TiV2Ga3 in Cmmm by HSE06 => elastic Debye temperature 486.5 K
CrIr2 in C2/m by MACE-MPA-0 (machine-learned potential) => elastic Debye temperature 443.1 K
Sr4TiSnO8 in C2/m by GGA-PBEsol => elastic Debye temperature 480.0 K
Ga5NPAs3 in Cm by GFN1-xTB (tight binding) => elastic Debye temperature 319.8 K
Y2ZnAl in P4/mmm by PET-OMAD-S (machine-learned potential) => elastic Debye temperature 307.8 K
La2CdCu in P4/mmm by HSE06 => elastic Debye temperature 188.0 K
TiWNiAl in F-43m by optPBE-vdW => elastic Debye temperature 295.7 K
Sc2AlGa in P4/mmm by GGA-PBEsol => elastic Debye temperature 381.4 K
HfMoSn2S8 in C2/m by GGA-PBEsol => elastic Debye temperature 258.1 K
KGaH2 in Cmcm by GGA-PBEsol => elastic Debye temperature 277.6 K
YZn2Al in Amm2 by GGA-PBEsol => elastic Debye temperature 393.5 K
CaMgAu2 in P4/mmm by GGA-PBEsol => elastic Debye temperature 210.1 K
PbCdSTe in R3m by GGA-PBEsol => elastic Debye temperature 128.3 K
In6PAs5 in C222 by PET-MAD-S 1.6 (machine-learned potential) => elastic Debye temperature 233.8 K
CsKH2 in R3m by GGA-PBEsol => elastic Debye temperature 188.7 K
Sn5C4Ge in Cm by PET-OMAD-S (machine-learned potential) => elastic Debye temperature 383.6 K
ScCuOTe in P4/nmm by GGA-PBEsol => elastic Debye temperature 325.4 K
ZrWSn2Se8 in C2/m by PET-MAD-S 1.6 (machine-learned potential) => elastic Debye temperature 204.1 K
CsRb2LiF4 in Imm2 by PBE0 => elastic Debye temperature 182.4 K
RuRh2Ag in P3m1 by GGA-PBEsol => elastic Debye temperature 364.4 K
BaCaOSe in P63mc by BEEF-vdW => elastic Debye temperature 228.3 K
ε-FeSi in P213 by PET-OMAD-S (machine-learned potential) => elastic Debye temperature 664.4 K; vs expt.: Debye temperature = 680 K (B20, from elastic constants)
Be2CdZnSe4 in P3m1 by GGA-PBEsol => elastic Debye temperature 287.8 K
HfCoP in P-6m2 by HSE06 => elastic Debye temperature 404.6 K
Tl2SBr2Cl4 in I4/mmm by LDA => elastic Debye temperature 175.8 K
BeCd2Se3 in P3m1 by GGA-PBEsol => elastic Debye temperature 215.7 K
CaZnAl2 in R-3m by GGA-PBEsol => elastic Debye temperature 378.6 K
Ag2Bi2O2SSe in P4mm by rVV10 => elastic Debye temperature 219.1 K
Ga3BP4 in Amm2 by PET-OMat-S (machine-learned potential) => elastic Debye temperature 476.3 K
CsLiSe in P4/nmm by GGA-PBEsol => elastic Debye temperature 188.1 K
LaGaSe2 in Pmc21 by HISS => elastic Debye temperature 291.4 K
Ti5Nb in P6/mmm by HISS => elastic Debye temperature 489.4 K